crystal; system; functional; remark; quadrupole coupling eQVzz/h of ²⁷Al [MHz]; net spin on the atom (in its Voronoi cell) [electrons]
AlN; Y replacing Al paired with a N monovacancy, charge -1, spin 1, about Cs symmetry, nucleus: Al with 3 N at 1.90 to 1.95 Å, 2.85 Å from the atom with the most spin; DD-PBE0 on HSE06 geometries; the ground state is unsure; 5.21; 0.280